DFT results

compound & space group & case & theory & remark & result & observed \\
\hline
rock salt AgBr & - & at a pressure of 1.5 GPa & GFN1-xTB (tight binding) & - & calculated Eg (direct) 3.135 eV & AgBr (phase not stated) at ambient pressure: smallest direct gap = 4.44 eV (4.2 K, exciton peak plus binding energy, optical absorption) \\
Ba2BiTaO6 & Amm2, orthorhombic & - & r2SCAN+rVV10 & doubtful & effective mass of electrons 4.41 m_e & - \\
Ge2HfTiO6 & P4/mmm & on the lattice of Sn2HfTiO6 & DFT (LDA) & - & calculated Eg (direct) 1.456 eV & - \\
NaP & P4/mmm, tetragonal & - & DFT-PBEsol & - & density of states N(E) averaged over approximately EF ± 0.2 eV 0.266 states/eV per atom; Fermi velocity averaged over the Fermi surface 10.92 10⁵ m/s & - \\